Computed values

crystal  functional  remark  density [g/cm³]
a-Sn0.8Hf0.15In0.05O1.98  r2SCAN+rVV10  a learned potential made the glass  7.03
a-Si0.52La0.25Ba0.23O1.645  r2SCAN+rVV10  a learned potential made the glass  4.26